First-principles data

r²SCAN gives CeTiN2 (R-3m) a magnetic moment of 0.0 μB/atom.